Simulation summary

crystal, space group, theory, result
LaZrIr, P4/nmm, r²SCAN, maximum ρλ over the transport axes 11.5 ×10⁻¹⁶ Ω m²
monoclinic Au4In3Ga, P2/c, r²SCAN, maximum ρλ over the transport axes 12.8 ×10⁻¹⁶ Ω m²
tetragonal LaMn4Al8, I4/mmm, r²SCAN, maximum ρλ over the transport axes 32.4 ×10⁻¹⁶ Ω m²
orthorhombic CaIr3Si2, Imma, r²SCAN, maximum ρλ over the transport axes 44.1 ×10⁻¹⁶ Ω m²
tetragonal CaIr2Si2, P4/nmm, r²SCAN, maximum ρλ over the transport axes 50.7 ×10⁻¹⁶ Ω m²
tetragonal VNi15Cu4, P4/mmm, r²SCAN, maximum ρλ over the transport axes 21.9 ×10⁻¹⁶ Ω m²; transport spin polarization Pt 28 %
Pr5Bi3, P63/mcm, r2SCAN+rVV10, maximum ρλ over the transport axes 40.4 ×10⁻¹⁶ Ω m²
Ba2BiAs, Cmcm, r2SCAN+rVV10, maximum ρλ over the transport axes 323 ×10⁻¹⁶ Ω m²
Ag2Al, Pnma, r²SCAN, maximum ρλ over the transport axes 11.2 ×10⁻¹⁶ Ω m²
orthorhombic TmRuGe, Pnma, r²SCAN, maximum ρλ over the transport axes 27.8 ×10⁻¹⁶ Ω m²
V8C3N2, C2/m, r²SCAN, maximum ρλ over the transport axes 16.4 ×10⁻¹⁶ Ω m²
Gd2YMg3AuGa2, Amm2, r²SCAN, maximum ρλ over the transport axes 93.7 ×10⁻¹⁶ Ω m²